r2SCAN+rVV10 gives Ba8Rh3F [R-3m] an average QTAIM atomic volume of Ba of 43.3 Å³, an average QTAIM atomic volume of Rh of 39.2 Å³ and an average QTAIM atomic volume of F of 17.5 Å³.
r2SCAN+U predicts that triclinic Tl$_2$AgCuF$_8$ [P$\bar{1}$] has an average QTAIM atomic volume of Tl of 17.0 Å³, an average QTAIM atomic volume of Ag of 18.9 Å³, an average QTAIM atomic volume of Cu of 10.8 Å³ and an average QTAIM atomic volume of F of 13.5 Å³.
r²SCAN predicts that Zr3Ga3Al [C2/m] has an average QTAIM atomic volume of Zr of 16.5 Å³, an average QTAIM atomic volume of Ga of 22.6 Å³ and an average QTAIM atomic volume of Al of 12.6 Å³.
r2SCAN+U+rVV10 predicts that monoclinic KAgMnBr$_4$ [P2$_1$/m] has an average QTAIM atomic volume of K of 22.4 Å³, an average QTAIM atomic volume of Ag of 21.5 Å³, an average QTAIM atomic volume of Mn of 14.1 Å³ and an average QTAIM atomic volume of Br of 37.5 Å³.
r²SCAN gives Pd₃HoS₄ [Pm3̄n] an average QTAIM atomic volume of Ho of 15.2 Å³, an average QTAIM atomic volume of Pd of 17.9 Å³ and an average QTAIM atomic volume of S of 19.6 Å³.
r²SCAN gives tetragonal Sc$_2$IrGa$_5$ [I4/mmm] an average QTAIM atomic volume of Sc of 10.5 Å³, an average QTAIM atomic volume of Ir of 23.4 Å³ and an average QTAIM atomic volume of Ga of 17.1 Å³.
r²SCAN gives monoclinic BaPdIn [C2/m] an average QTAIM atomic volume of Ba of 29.4 Å³, an average QTAIM atomic volume of Pd of 26.2 Å³ and an average QTAIM atomic volume of In of 32.7 Å³.
r²SCAN predicts that tetragonal ErPt$_2$Si$_2$ [P4/nmm] has an average QTAIM atomic volume of Er of 15.2 Å³, an average QTAIM atomic volume of Pt of 23.5 Å³ and an average QTAIM atomic volume of Si of 11.2 Å³.